According to DFT-LDA, Heusler TiFe2Sn (Fm-3m) (+5.4% shear strain between [001] and [110]) (remark: without LO-TO splitting) has a highest optical phonon frequency at Γ of 287 1/cm.

According to HSEsol, Mg6ZnO7 (I4/mmm) has a computed minimum direct energy gap of 5.478 eV.

At the DFT-LDA level, Pb2Sn2Te2SSe (Cm) (remark: doubtful: it includes the strain energy of another functional's geometry) shows an E_form of -0.36 eV atom⁻¹.

At the PET-OMat-S (machine-learned potential) level, AgCuHgSnS4 (I-4) shows an elastic modulus C44 of 25.85 GPa, a Poisson's ratio (Voigt–Reuss–Hill average) of 0.352, a speed of sound (longitudinal, polycrystalline) of 3.838 km s⁻¹, a S-wave velocity of the polycrystalline material of 1.834 km s⁻¹ and a ΘD (elastic) of 214.3 K.

At the DFT (PBEsol) level, AgFr2AsCl6 (Fm-3m) (-2.4% equibiaxial strain in (001)) shows a volume of 27.1 Å³/atom.

At the r2SCAN meta-GGA level, Zn4Pt3Pd (P4/mmm) (in the PdAu3Zn4 lattice) shows an average nearest-neighbour interatomic distance of 2.701 Å and an average first-shell bond length around the Pt site of 2.843 Å.

According to DFT (PBEsol), Li2RaSiSe4 (I-42m) (remark: without LO-TO splitting) has a highest optical phonon frequency at Γ of 406 1/cm.

According to rMS-RPBEl, InSrNaF6 (P312) (under 2.5 GPa) has a volume of 16.3 Å³/atom.

According to GFN1-xTB (tight binding), In4As3Sb (R3m) (-0.5% equibiaxial strain in (0001)) has a strain energy of 0.339 meV per atom and a half-trace of the in-plane stress tensor (compression negative) of -0.358 GPa.

According to DFT (PBEsol), ErSi2 (I41/amd) has a DOS near EF (about ±0.2 eV) of 2.825 states/eV per atom, a spin polarization near the Fermi level of -84.97 % and a maximum local spin moment of 2.401 μ_B.

According to HSE06 hybrid DFT, ZnCuMgAu (F-43m) (in the AuAgCuZn lattice) has a computed energy gap of 0.00 eV.

At the r2SCAN meta-GGA level, LaO2 (Immm) shows a volume of 16.5 Å³/atom.